{"compound": "dangling bond of C3≡Si• type near the SiO₂ interface with both polar faces of 4H-SiC (model 3)", "system": "0.6 Å into the 4H-SiC from interface 1, the Si face, (0001), of 4H-SiC against SiO2, total charge +1, reaction: Si-H + H in a bond of the channel → bare Si + H2", "method": "HISS", "remark": "one path at one site in one model; the same calculation in HSE06 missed its lab check", "energy of the initial state relative to the neutral dangling bond alone, H2 in the gas and a hole at the valence edge of 4H-SiC [eV]": -2.12, "energy of the transition state relative to the neutral dangling bond alone, H2 in the gas and a hole at the valence edge of 4H-SiC [eV]": -0.84, "energy of the final state relative to the neutral dangling bond alone, H2 in the gas and a hole at the valence edge of 4H-SiC [eV]": -1.96}
{"compound": "a C dangling bond (backed by three Si) near the interface of Al2O3 on 4H-SiC(0001)", "system": "0.9 Å into the 4H-SiC from interface 2, the C face, (000-1), of 4H-SiC against Al2O3, total charge +1, reaction: among the atoms of C-H + H in a bond of the channel, a step that breaks C-Si, C-H and Al-H and forms C-H and C-Al", "method": "DFT (r2SCAN)", "remark": "one path at one site in one model; the reactants have a lower arrangement; the same calculation in HSE06 missed its lab check", "energy of the initial state relative to the neutral dangling bond alone, H2 in the gas and a hole at the valence edge of 4H-SiC [eV]": -2.04}